{"compound": "Na3WO3F3", "space_group": "R3", "method": "PET-OMat-S+D3(BJ) (machine-learned potential)", "K0 [GPa]": 51}
{"compound": "HfN4NbZr2", "space_group": "Pmm2", "method": "PBEsol", "K0 [GPa]": 284}
{"compound": "C2SiZr", "space_group": "Cm", "method": "PBEsol", "K0 [GPa]": 179}
{"compound": "GaLiMgO3", "space_group": "Imm2", "method": "PET-OMat-S (machine-learned potential)", "K0 [GPa]": 130}
{"compound": "La2RhGe", "space_group": "Amm2", "method": "PET-OMat-S (machine-learned potential)", "K0 [GPa]": 66}
{"compound": "HgMgS2", "space_group": "P3m1", "method": "PET-OMAD-S (machine-learned potential)", "K0 [GPa]": 57}
{"compound": "Ba4Br4IP", "space_group": "Cm", "method": "PBEsol", "K0 [GPa]": 16}
{"compound": "In6N4PSb", "space_group": "P3m1", "method": "PBEsol", "K0 [GPa]": 64}
{"compound": "AgHg2InTe4", "space_group": "I-42m", "method": "PET-OMAD-S (machine-learned potential)", "K0 [GPa]": 41}
{"compound": "N2PdY2", "space_group": "I4/mmm", "method": "MACE-MPA-0 (machine-learned potential)", "K0 [GPa]": 128}
{"compound": "AlMgZn", "space_group": "Imma", "method": "PET-OMAD-S (machine-learned potential)", "K0 [GPa]": 66}
{"compound": "Cu4Zn3Al", "space_group": "I4/mmm", "method": "PBEsol", "K0 [GPa]": 137}
{"compound": "Co3MnNi", "space_group": "Cm", "method": "MACE-MPA-0 (machine-learned potential)", "K0 [GPa]": 155}
{"compound": "GaRhTi", "space_group": "P6_3/mmc", "method": "PET-OMAD-S (machine-learned potential)", "K0 [GPa]": 166}
{"compound": "HfNbWAl9", "space_group": "Fmm2", "method": "PET-OMAD-S (machine-learned potential)", "K0 [GPa]": 121}
{"compound": "CsLi2Sb", "space_group": "Pmmn", "method": "PBEsol", "K0 [GPa]": 17}
{"compound": "Sb2Te5", "space_group": "C2/m", "method": "MACE-MPA-0+D3(BJ) (machine-learned potential)", "remark": "doubtful: it relaxed to a cell whose proportions differ from the given one's by over 8%", "K0 [GPa]": 23}
{"compound": "Ge4Hf3Sb4Zr", "space_group": "I4mm", "method": "PET-OMAD-S (machine-learned potential)", "K0 [GPa]": 104}
{"compound": "HfZr2Se3Te3", "space_group": "P3m1", "method": "rVV10", "K0 [GPa]": 31}
{"compound": "La3SSc", "space_group": "Pm-3m", "method": "HSE06", "K0 [GPa]": 50}
{"compound": "MgAl2Se4", "space_group": "I-42m", "method": "PET-OMAD-S (machine-learned potential)", "K0 [GPa]": 38}
{"compound": "Te2Ti6Zn", "space_group": "P-62m", "method": "PBEsol", "K0 [GPa]": 124}
{"compound": "Mg2SnTe3", "space_group": "Immm", "method": "r²SCAN", "K0 [GPa]": 48}
{"compound": "B2 CuPd", "method": "r²SCAN", "K0 [GPa]": 175}